- tetragonal GaAlAsSb [P-4m2], neutral Sb-on-Al antisite (Sb_Al) (next to 4 As), relative to the pure elements, supercell of 32 atoms: hybrid DFT (HSE06) (remark: doubtful: it includes the strain energy of another functional's geometry) defect formation energy 2.86 eV
- trigonal copper gallium telluride [P3m1], I substitutional on Te (I_Te) (next to 3 Cu and 1 Ga), 1 of 18 replaced: SCAN+rVV10 (remark: doubtful: the average over energy may be far from the value at the Fermi level itself, and can even change the other way) density of states within about 0.4 eV of the Fermi level 0.237 states/eV per atom
- IrCoGe2 [P4/mmm], (110) surface, 4.1 Å film: DFT (r2SCAN) (remark: doubtful: it includes the strain energy of another functional's geometry) surface energy 0.72 J/m²
- Sc3SiSe, (100) film, about 15 Å thick (on the ordered crystal's own axes): MS0 density of states within about 0.2 eV of the Fermi level 0.835 states/eV per atom